Calculated properties

| Compound | Symmetry | System | Method | Result |
|---|---|---|---|---|
| WMo2Al | P42/mmc | Re substituting for W, 1 in 8 | GGA-PBEsol | density of states within about 0.4 eV of the Fermi level 0.438 states/eV per atom |
| Ta$_{2}$Fe$_{3}$Co | P6$_{3}$/mmc, hexagonal | (10$\bar{1}$0) surface, film thickness 12.2 Å | GGA-PBEsol | net moment 0.63 μB/atom |